Computed values

According to PBE, ordered Cd0.5Zn0.5Si0.5Ge0.5O3 (No. 146) has a CBM effective mass of 0.27 m_0.

According to PBEsol, ordered Ge0.1Si0.9 (No. 119) (uniaxially strained by +1.6% along [100]) (remark: doubtful: the gap is so narrow that the bands may be inverted) has a CBM effective mass of 0.27 m_0.

At the PBE level, InGa2AlO6 (R3) shows a CBM effective mass of 0.24 m_0.

According to PBEsol, ordered Cd0.5Zn0.5Te (No. 115) (uniaxially strained by -0.8% along [001]) has a CBM effective mass of 0.07 m_0.

At the PBE level, ordered In0.2Ga0.4Al0.4P (No. 160) ((11-20)-plane biaxial strain: +3%) shows a CBM effective mass of 0.09 m_0.

According to PBE, HfZrTiSiO8 (No. 119) ((110)-plane biaxial strain: +1%) has a CBM effective mass of 1.72 m_0.

At the GFN1-xTB (tight binding) level, GeSi11 (No. 115) (+3.6% (001) biaxial strain, out-of-plane dimension fixed) shows a CBM effective mass of 0.40 m_0.

According to r2SCAN, an ultrathin sheet of ordered In0.75Ga0.25Se0.75S0.25 (in-plane strain: +2.4%, biaxial) has a CBM effective mass of 0.19 m_0.

According to PBE, ordered Sn0.25Si0.75O2 (No. 5) has a CBM effective mass of 0.81 m_0.

According to PW91, an ultrathin sheet of WSSe has a CBM effective mass of 0.34 m_0.

At the LDA level, thortveitite (Sc2Si2O7) (C2/m) (+3% biaxial strain in the (001) plane) shows a CBM effective mass of 2.09 m_0.

According to PBEsol, KSrHfBiO6 (P42/mmc) (remark: doubtful) has a CBM effective mass of 0.30 m_0.

Experimentally, unstrained WO3 (P21/c) has an electron mass of 0.9 m_e (298 K, approximate value). At the revPBE level, WO3 (No. 63) (uniaxially strained by -3% along [100]) shows a CBM effective mass of 0.36 m_0.

At the PBEsol level, La2Ti2O7 pyrochlore shows a CBM effective mass of 0.89 m_0.

At the PBE level, ordered BaHf0.25Zr0.75O3 (No. 229) shows a CBM effective mass of 0.48 m_0.

At the PBEsol level, PbNb2O6 (R3) (+1% biaxial strain in the (0001) plane, other dimensions held) (remark: doubtful) shows a CBM effective mass of 5.57 m_0.

According to WC, MgCdZn2S4 (P3m1) has a CBM effective mass of 0.17 m_0.

According to r2SCAN, LaYAl2O6 (No. 123) has a CBM effective mass of 0.52 m_0.

According to PBEsol, LiBiZr2O6 (R3) has a CBM effective mass of 0.71 m_0.

According to optB88-vdW, LuCdAlC2 (P-4m2) has a CBM effective mass of 0.25 m_0.

At the PBEsol level, ordered MgGa0.5Al1.5O4 (No. 8) (uniaxial [010] strain of +2.4%, laterally clamped) shows a CBM effective mass of 0.32 m_0.

At the PBE+D3(BJ) level, ordered WSe1.75S0.25 (No. 8) ([001], [010] shear strain component = +2.25%) (remark: doubtful) shows a CBM effective mass of 0.47 m_0.

According to PBE, tetragonal Cu2HgI4 (uniaxially strained by +2.4% along [110]) has a CBM effective mass of 0.19 m_0.

When CdF2 (Fm-3m) at ambient pressure is measured, the electron mass is 0.4 m_e. According to PBE+D3, cubic CdF2 (at a pressure of 8 GPa) has a CBM effective mass of 0.38 m_0.